Simulation summary

We ran r²SCAN with spin–orbit coupling + Boltzmann transport on CrB-type yttrium monosilicide (remark: the same calculation in r2SCAN missed its lab check) and found that its phonon-limited electrical resistivity along a at 295 K is 71.4 μΩ-cm, its electron-phonon resistivity at 295 K along [010] is 37.0 μΩ-cm, its ρph along the c axis at 295 K is 11.7 μΩ-cm and its phonon-limited electrical resistivity at 295 K, averaged over directions is 23.8 μΩ-cm. We ran scalar-relativistic r²SCAN on an isolated pair of neutral Fe and Ge atoms (lowest electronic state found, the interaction energy over the bare nuclei's repulsion) (remark: not checked against measurements) and found that its screening function at an interatomic distance of 1.2 Å is 0.00365, its screening function at an interatomic distance of 1.3 Å is 0.00238, its screening function at an interatomic distance of 1.4 Å is 0.00150, its screening function at an interatomic distance of 1.5 Å is 0.000886, its screening function at an interatomic distance of 1.6 Å is 0.000453 and its screening function at an interatomic distance of 1.8 Å is -8.94e-05. When perovskite-phase BaSnO3 ((001) film at -1% biaxial strain, space group P4/mmm) is calculated with r²SCAN+rVV10 (remark: not checked against measurements; functionals give different space groups), the calculated Eg is 1.79 eV. We ran ωB97M-V/SMD//B3LYP-D4 with no outer waters on the aqueous conversion of [Ni(C4H4O5)(H2O)5] (octahedral, triplet, ligand bound by 1 carboxyl O, protonated at alcohol O) to [Ni(C4H4O5)(H2O)3] (octahedral, triplet, ligand bound by 1 alcohol OH and 2 carboxyl O, protonated at coordinated alcohol O) (balanced by liquid water; ligand, in any protonation state: L-malate) (remark: not checked against measurements) and found that its ΔG° at 25 °C is -14.8 kJ/mol. We ran rev-vdW-DF2//r²SCAN+rVV10 on (cyclopentadienyl)tris(dimethylamido)hafnium adsorbed on a full inhibitor layer of acetic acid (bound by AcOH + NH2* → C2H3O2* + NH3; 4.3 per nm²), less one molecule per cell, on amorphous Si3N4 with 4.3 NH2 and 4.3 NH per nm² (1.16 nm² cell) (remark: not checked against measurements; one patch of a glass that a learned potential made; the slab has a lower form) and found that its molecular adsorption energy (negative if bound) is -0.72 eV. We ran ωB97M-V/C-PCM//B3LYP-D4 on the aqueous cleavage of the Si-O bond of Si(CH3)3-OSi(OH)3 (a cluster model of a silylated oxide or low-k film) by H2SO4 (3 further explicit waters, etchant at 1 mol/L, its parts already together, direct path with no adduct) (remark: this method missed its lab check) and found that its G_rel of the reactant complex (RC) at 25 °C, with the infinitely separated reactants set to zero is 15.0 kJ/mol, its ΔGTS vs. isolated reactants (Si–O formation + Si–O scission + 2 H transfers, T = 25 °C) is 93.3 kJ/mol and its relative Gibbs energy of the post-reaction complex (25 °C, separated reactants as zero) is 21.6 kJ/mol. We ran PBE0-D3(BJ) on r²SCAN+rVV10 geometries on the reaction Si-O + H2 → Si-H + H-O of one molecule with one Si-O bond in borophosphosilicate glass (BPSG) with 3 B and 2 P atoms per 14 Si atoms (Si28B6P4O75 cell) (at one 1.62 Å bond picked as typical, with the attacked Si bonded to 4 O, and the leaving O to 2 Si at an angle of 143° to the bond) (remark: the same calculation in r2SCAN+rVV10 missed its lab check on reaction energies; the glass is a bond-switching model) and found that its reaction energy relative to the gas-phase molecule and the pristine glass (negative = exothermic) is 1.27 eV. When the reaction [C5H4N]* + Hf(NMe2)4 → NMe2* + [C5H4N]Hf(NMe2)3* (Hf(NMe2)4 = tetrakis(dimethylamido)hafnium) at a full inhibitor layer of pyridine (bound by pyridine → C5H4N* + ½ H2; 4.7 per nm²) on pristine W(110) (1.48 nm² cell, gas at 10 Pa) is calculated with transition-state theory on r²SCAN+rVV10 (remark: not checked against measurements; from a constrained structure, not a true saddle; with estimated vibrations), the log10 of the pre-exponential factor for the reaction from the adsorbed state in s⁻¹ at 250 °C is 8.5 and the log10[k(250 °C)/s⁻¹] for the adsorbed precursor state reacting is -30.3. When an In atom (bonded to 4 O; 3.88 Å from the defect) at an O vacancy holding two H (charge +2; as one H on metal and a hydroxyl; the missing O was bonded to 4 In and 1 Zn; nearest metals Zn at 2.0 Å, In at 2.3 Å, In at 2.6 Å, In at 2.7 Å and In at 2.8 Å) in amorphous In-Zn oxide (In:Zn = 5:1) is calculated with r2SCAN meta-GGA (remark: not checked against measurements; a learned potential made the glass; without the cell's charged background, about 0.2 eV higher per unit of positive charge; with the core hole its sign may differ), the In 1s binding energy shift in the initial-state approximation, relative to the In mean in the pristine film is 0.18 eV and the initial-state In 1s core-level shift (CLS) from the same atom's binding energy in the pristine structure is 0.03 eV. When CH3CHCH* on the Si-terminated RhSi(011) surface (MnP structure type, axes b < a < c) is calculated with rev-vdW-DF2, the nearest surface Si distance from adsorbate C is 1.86 Å, the C–H bond distance in the adsorbate is 1.10 Å and the d_max(C-C) within the adsorbate is 1.49 Å. When a surface O atom (bonded to 2 Ga, and to Ga of the adsorbate; 1.7 Å below the adsorbate-free surface's top heavy atom; one of 2 alike) beside the adsorbed product of the step (O)2GaEt* + H2O → (O)2Ga(OH)* + C2H6 (earlier: GaEt3 binds at O-H and loses Et as C2H6, then the grafted group loses Et as C2H6 to another O-H) on (010)-oriented β-Ga2O3 with a hydroxylated surface (terminal OH: 5.8 × 10¹⁴ cm⁻², bridging OH: 5.8 × 10¹⁴ cm⁻²) (coverage 0.73 per nm²) is calculated with HSE06 ΔSCF on r²SCAN+rVV10 geometries (remark: its lab check passed, but had no case like this; the product may have lower forms), the O 1s binding energy (referenced to the vacuum level of the adsorbate-free surface, calibrated to one measured line) is 535.73 eV and the XPS chemical shift of O 1s from the substrate component is -0.02 eV. When interstitial C in 4H-SiC (P63mc) (4H polytype, charge +2, Cs symmetry, local vibrational mode: the 2nd highest of 2, an asymmetric Si-C-Si stretch, in a phonon gap) is calculated with r2SCAN meta-GGA (remark: its lab check passed, but had no case like this), the wave number within the harmonic approximation is 701 cm^-1 and the harmonic frequency with ¹³C substituted for ¹²C at the defect C atom is 689 cm^-1. We ran HSE06 ΔSCF on r²SCAN+rVV10 geometries on a Si atom (in C3H7ClSi; bonded to C and Cl, and to O of the surface) of the adsorbed product of the step O-Si(nPr)Cl2* + H → O-Si(nPr)Cl* + HCl (earlier: Si(nPr)Cl3 binds at O-H and loses Cl as HCl) on α-cristobalite SiO2(101) surface with 4.9 single silanol groups per nm² (coverage 0.61 per nm²) (remark: not checked against measurements; the product may have lower forms) and found that its core-level Si 2p3/2 binding-energy shift (relative to Si bonded to C and 3 Cl in gaseous Si(nPr)Cl3) is -1.19 eV. We ran RPBE on rescaled r²SCAN geometries on a freestanding [110]-oriented nanowire, 0.6 nm in diameter, of tantalum arsenide (I41md, No. 109) (8 atoms per repeat, as Ta4As4) (remark: partly reconstructed from the ideal cut) and found that its g(EF), electronic density of states per atom at the Fermi level is 0.339 states/(eV atom). When Ag_6/ML-MoS2 (ML = monolayer) (lowest heaped or upright form) is calculated with r²SCAN+rVV10, the min. d(Ag–Ag), intracluster is 2.70 Å, the shortest adsorbate–S(surface) distance is 2.56 Å, the overall charge state of the cluster from Bader charge analysis is 0.54 e, the Hirshfeld-partitioned net spin moment on the supported cluster is 0.0 μB and the metal–support adhesion energy of the whole cluster, with the free cluster held in its adsorbed shape (positive if bound) is 2.59 eV. We ran LAK on r²SCAN geometries on a Ga atom (neighbours O at 1.86, 1.89, 1.90 and 1.95 Å; nearest metal Ga at 2.90 Å; 2.39 Å from the defect) at an O vacancy holding one H (charge 0; as H on metal; the missing O was bonded to 1 In and 3 Ga; nearest metals Ga at 1.8 Å, Ga at 2.0 Å, Ga at 2.4 Å, In at 2.5 Å and Ga at 3.3 Å) in amorphous In-Ga-Zn oxide (In:Ga:Zn = 1:4:1) (remark: a learned potential made the glass; this form is never the stable one in HSE06) and found that its local s spin magnetization inside the PAW sphere is 0.016 electrons, its α minus β p-electron population in the atom's PAW sphere is 0.025 electrons and its d contribution to the atomic spin moment inside the PAW sphere is 0.015 electrons.